DFT results

r2SCAN+U run on Mg14O16TiV in Pmmm finished: net magnetization = 0.0 μB per atom
r²SCAN run on NdGa6 in P4/nbm finished: avg. Bader vol. (Nd) = 21.0 Å³, avg. Bader vol. (Ga) = 19.4 Å³